DFT results

1. uncovered (110) face of copper, Cl atom (bonded to 2 Cu of the surface) of the adsorbed product of the step SiH2Cl2 → SiH2Cl* + Cl*, surface coverage 0.93 nm⁻²: r2SCAN ΔSCF on r2SCAN+rVV10 geometries (remark: not checked against measurements; the product may have lower forms) Cl 2p3/2 BE shift (after adding the work function of the surface without adsorbates, reference: Cl attached to Si in SiH2Cl2 vapor) -3.95 eV, Cl 2p3/2 BE shift, initial-state part (adsorbate-free surface WF added, reference: Cl bonded to Si in gas-phase SiH2Cl2) -0.84 eV, Cl 2p3/2 BE shift due to final-state effects, referenced to Cl bound to Si in SiH2Cl2 vapor (WF of the adsorbate-free surface added to the BE) -3.11 eV
2. (0001)-oriented α-Al2O3 with its surface hydroxylated to 15.3 bridging OH per nm², Cl atom (in Cl5Mo; bonded to Mo; accepting an H bond from O; one of 5 alike) of reacted MoCl5 (turned into Cl5HMoO (with OH from the slab, with no bond to the surface)), surface coverage 0.73 nm⁻²: HSE06 ΔSCF on r2SCAN+rVV10 geometries (remark: not checked against measurements; other products may be lower) Cl 2p3/2 BE shift (reference: Cl attached to H in HCl vapor) -4.77 eV
3. bare (110) face of InP, Cl atom (in Cl3Si; bonded to Si; Cl-Si 2.03 Å; one of 4 alike) of the adsorbed product of the step Si2Cl6 → SiCl3* + SiCl3* (SiCl3 = trichlorosilyl), surface coverage 0.68 nm⁻²: HSE06 ΔSCF on r2SCAN+rVV10 geometries (remark: not checked against measurements; the product may have lower forms) Cl 2p3/2 BE shift (reference: Cl attached to Si in Si2Cl6 vapor) -1.40 eV
4. OH-terminated amorphous Ta2O5 (4.7 OH nm⁻²), Cl atom (bonded to Mo; accepting an H bond from O; Cl-Mo 2.42 Å) of intact adsorbed MoO2Cl2, surface coverage 0.79 nm⁻²: HSE06 ΔSCF on r2SCAN+rVV10 geometries (remark: not checked against measurements; one small patch, and a learned potential made the glass; the surface is metastable, as it has a lower form) Cl 2p3/2 BE shift (reference: Cl attached to Mo in MoO2Cl2 vapor) -3.70 eV
5. Ru(0001), with a full layer of H in fcc hollows, Cl atom (bonded to In; one of 3 alike) of intact adsorbed InCl3, coverage 0.99 per nm²: PBEsol ΔSCF on r2SCAN+rVV10 geometries (remark: not checked against measurements) Cl 2p3/2 BE shift (after adding the work function of the surface without adsorbates, reference: Cl attached to In in InCl3 vapor) -3.48 eV
6. α-quartz SiO2(10-10) bearing 7.6 vicinal Si-OH per nm², Cl atom (bonded to Zr; one of 4 alike) of intact adsorbed ZrCl4, surface coverage 0.76 nm⁻²: r2SCAN ΔSCF on r2SCAN+rVV10 geometries (remark: not checked against measurements) Cl 2p3/2 BE shift (reference: Cl attached to Zr in ZrCl4 vapor) -1.24 eV, initial-state contribution to the chlorine 2p3/2 chemical shift from chlorine bonded to zirconium in ZrCl4 vapour -0.49 eV, screening contribution to the Cl 2p3/2 binding energy shift with respect to Cl bound to Zr in gaseous ZrCl4 -0.75 eV
7. bare (10-10) face of AlN, Cl atom (bonded to Si, and to Al of the surface; one of 2 alike) of intact adsorbed Si2Cl6, surface coverage 1.08 nm⁻²: HSE06 ΔSCF on r2SCAN+rVV10 geometries (remark: not checked against measurements; at best metastable, as a reacted form is lower) Cl 2p3/2 BE shift (reference: Cl attached to Si in Si2Cl6 vapor) -0.21 eV
8. hydroxylated wurtzite ZnO(0001), with 5.6 bridging OH per nm², Cl atom (bonded to Al, and to Zn of the surface; Cl-Al 2.38 Å, Cl-surface Zn 2.30 Å) of intact adsorbed AlCl3, coverage 0.92 per nm²: HSE06 ΔSCF on r2SCAN+rVV10 geometries (remark: not checked against measurements; the slab has an unscreened polarization field; partly dissociated, with a bond stretched by over 18%; at best metastable, as a reacted form is lower; a bond of the surface opens) Cl 2p3/2 BE shift (reference: Cl attached to Al in AlCl3 vapor) -4.35 eV
9. hydroxylated monoclinic HfO2(-111) surface (2.3 terminal OH/nm², 2.3 bridging OH/nm²), Cl atom (bonded to Nb; Cl-Nb 2.32 Å; one of 2 alike) of intact adsorbed NbCl5, surface coverage 0.76 nm⁻²: r2SCAN ΔSCF on r2SCAN+rVV10 geometries (remark: not checked against measurements; a bond of the surface opens) Cl 2p3/2 core-level shift vs. the mean of the 5 Cl atoms bonded to Nb in gas-phase NbCl5 -1.83 eV, initial-state effect on the chlorine 2p3/2 binding-energy shift with respect to Cl bound to Nb in gas-phase NbCl5, an average over 5 such atoms -0.73 eV, final-state effect on the Cl 2p3/2 BE shift, referenced to Cl bonded to Nb in the gas-phase NbCl5 molecule (average of 5 such atoms) -1.10 eV
10. hydroxylated monoclinic ZrO2(-111), with 4.5 bridging OH per nm², Cl atom (bonded to B, and to Zr of the surface; one of 2 alike) of intact adsorbed BCl3, coverage 0.75 per nm²: PBEsol ΔSCF on r2SCAN+rVV10 geometries (remark: not checked against measurements; a bond of the surface opens) Cl 2p3/2 BE shift (reference: Cl attached to B in BCl3 vapor) -2.39 eV
11. uncovered (111) face of nickel, Cl atom (bonded to 3 Ni of the surface) of the adsorbed product of the step MoCl5 → MoCl4* + Cl*, surface coverage 1.20 nm⁻²: PBEsol ΔSCF on r2SCAN+rVV10 geometries (remark: not checked against measurements; the product may have lower forms) Cl 2p3/2 BE shift (after adding the work function of the surface without adsorbates, reference: Cl attached to H in HCl vapor) -3.55 eV
12. bare cubic TaN(100), distorted, Cl atom (in ClSn; bonded to Sn, and to Ta of the surface) of reacted SnCl4 (split into Cl2Sn (on Ta) and 2 × Cl (on Ta)), coverage 0.65 per nm²: r2SCAN ΔSCF on r2SCAN+rVV10 geometries (remark: not checked against measurements; the thin slab distorts; the surface is metastable, as it has a lower form; the slab is probably too thin, so it may be 0.4 eV off; other products may be lower) Cl 2p3/2 BE shift (after adding the work function of the surface without adsorbates, reference: Cl attached to Sn in SnCl4 vapor) -4.15 eV, Cl 2p3/2 BE shift, initial-state part (adsorbate-free surface WF added, reference: Cl bonded to Sn in gas-phase SnCl4) -1.85 eV, Cl 2p3/2 BE shift due to final-state effects, referenced to Cl bound to Sn in SnCl4 vapor (WF of the adsorbate-free surface added to the BE) -2.30 eV
13. bare (100) face of TiN, Cl atom (bonded to W, and to Ti of the surface; one of 4 alike) of intact adsorbed WCl5, surface coverage 0.86 nm⁻²: PBEsol ΔSCF on r2SCAN+rVV10 geometries (remark: not checked against measurements) Cl 2p3/2 BE shift (after adding the work function of the surface without adsorbates, reference: Cl attached to H in HCl vapor) -5.47 eV
14. bare zinc-blende ZnS(110), Cl atom (bonded to Si, and to Zn of the surface) of intact adsorbed SiMe3Cl, surface coverage 0.82 nm⁻²: r2SCAN ΔSCF on r2SCAN+rVV10 geometries (remark: not checked against measurements) Cl 2p3/2 binding energy shift relative to Cl bonded to Si in gas-phase trimethylchlorosilane -0.06 eV, initial-state part of the Cl 2p3/2 shift (relative to Cl bonded to Si in gaseous SiMe3Cl) 1.52 eV, final-state (screening) part of the Cl 2p3/2 shift (relative to Cl bonded to Si in gaseous SiMe3Cl) -1.58 eV
15. hydroxylated anatase TiO2(001), with 4.7 terminal OH per nm², Cl atom (in Cl5Si2; bonded to Si; one of 5 alike) of the adsorbed product of the step O-H* + Si2Cl6 → O-Si(SiCl3)Cl2* + HCl (SiCl3 = trichlorosilyl), coverage 0.78 per nm²: HSE06 ΔSCF on r2SCAN+rVV10 geometries (remark: not checked against measurements; the real surface's full reconstruction is left out; the product may have lower forms) Cl 2p3/2 BE shift (reference: Cl attached to Si in Si2Cl6 vapor) -1.12 eV
16. Si0.5Ge0.5(100)-p(2×2) (clean, asymmetric-dimer model), Cl atom (bonded to Si of the surface) of reacted SiCl4 (split into Cl3Si (on Ge) and Cl (on Si)), surface coverage 0.82 nm⁻²: PBEsol ΔSCF on r2SCAN+rVV10 geometries (remark: not checked against measurements; one random arrangement of the alloy; other products may be lower) Cl 2p3/2 BE shift (reference: Cl attached to Si in SiCl4 vapor) -2.88 eV